First-principles data

Hf2ZrS4Se2 (P3m1)
functional: rVV10
directionally averaged hole effective mass (harmonic mean): 0.317 m₀
Hill-averaged shear modulus GH: 24.18 GPa
Young's modulus (Voigt–Reuss–Hill average): 59.89 GPa
elastic constant C11: 127.0 GPa
elastic constant C12: 26.51 GPa

Al3BP2Sb2 (Cm)
functional: r²SCAN
remark: without LO-TO splitting
highest phonon wavenumber at q = 0 (without LO–TO splitting): 568 cm-1

AlBaGa3 (I4mm)
functional: PET-OMAD-S (machine-learned potential)
bulk modulus: 50 GPa

xenon difluoride (XeF2) (I4/mmm), at 6 GPa
functional: HSE06+D3
ΔV/V0: -24.66 %

VPd3 (Pm-3m), +1.6% biaxial strain in the (111) plane
functional: optB88-vdW
remark: not the ground state
net spin moment: 0.32 μB/atom

Na2SrSnCl6 (R3)
functional: r²SCAN
remark: without LO-TO splitting
highest phonon wavenumber at q = 0 (without LO–TO splitting): 221 cm-1

At3CaNa (P63/mmc), at 2 GPa
functional: r²SCAN
remark: without LO-TO splitting
highest phonon wavenumber at q = 0 (without LO–TO splitting): 261 cm-1

Ga4GeSb2Te (I-42m)
functional: PET-MAD-S 1.6 (machine-learned potential)
minimum optical phonon frequency ω_min at the Γ point (imaginary modes negative): 62.05 cm-1
average lattice thermal conductivity at 300 K: 13.06 W/m·K
phonon thermal conductivity perpendicular to the c-axis at 300 K: 13.40 W/m·K
κL,c(300 K): 12.38 W/m·K
orientation-averaged phonon thermal conductivity at 300 K for isotopically pure material: 13.32 W/m·K

Hg2PbTe4Zn (Pmm2)
functional: PET-MAD-S 1.6+D3(BJ) (machine-learned potential)
E_form: -0.28 eV per atom

zinc cyanamide (ZnCN2) (R-3m)
functional: HSE
density ρ: 4.048 g cm⁻³
⟨dNN⟩: 1.465 Å
a-axis length: 3.269 Å
cell parameter along the c axis: 14.02 Å
average nearest-neighbor distance at the 6-coordinate Zn site: 2.191 Å

Be4CdTe5 (I-4m2), +1.6% uniaxial strain along [001], other dimensions held
functional: r²SCAN
energy difference ΔE with respect to the unstrained lattice: 1.823 meV per atom
uniaxial stress (tension positive): 1.452 GPa

Fe3Co4Ge2 (P-3m1)
functional: LDA
electronic density of states near the Fermi level (within about 0.2 eV): 0.946 states/eV per atom
degree of spin polarisation around EF: -49.85 %
largest atomic spin magnetic moment: 2.630 μ_B

MgCdZn2S4 (P-42m)
functional: evGW0@r2SCAN
calculated bandgap: 3.62 eV

BaO2 (Cmcm)
functional: HSE
remark: doubtful: it relaxed to a cell whose proportions differ from the given one's by over 8%
calculated bandgap: 4.12 eV

Ge2Si (I-4m2), shear strain of +3% between the [001] and [110] directions
functional: GFN1-xTB (tight binding)
calculated bandgap: 0.16 eV

TaNbV2N4 (Pmm2)
functional: GGA-PBEsol
electronic density of states near the Fermi level (within about 0.2 eV): 0.132 states/eV per atom
Hill-averaged shear modulus GH: 243.2 GPa
Young's modulus (Voigt–Reuss–Hill average): 591.9 GPa
νH: 0.217
longitudinal sound velocity vl (polycrystalline): 8.478 km/s
polycrystalline transverse sound velocity: 5.099 km/s